Calculated properties

Calculations on the interface between ScPd and InP(001) with DFT-r2SCAN yield an interface energy of -0.32 J/m². With r²SCAN with HSE06 band edges, we obtain for the interface between PtSn and Si(111) (remark: this method failed its lab check) a ΦBn of 0.62 eV and a ΦBp of 0.50 eV. With DFT-HSE06, we obtain for Si_Ge at the NiGe(010)/Ge(001) interface (1.55×10¹⁴ per cm²) (remark: an idealized interface; the same calculation in r2SCAN failed its lab check) a total energy with the impurity replacing Ge in the interior of Ge minus that with it at the main interface site of 0.35 eV, an E_rel (substitutional, Ge atomic layer 3, main interface site = 0) of 0.36 eV, a ΔE (substituting for Ge in NiGe atomic layer 2, relative to the main interface site) of -0.01 eV, a solute energy measured from the principal interface site (substitutional for Ge, third NiGe atomic plane) of 0.00 eV and an energy at the Ge site in bulk NiGe relative to the main interface site of -0.01 eV. Calculations on the interface between Ru2B3 and diamond(110) with r²SCAN with HSE06 band edges (remark: this method failed its lab check) yield a ΦBn of 4.42 eV and a ΦBp of 0.87 eV.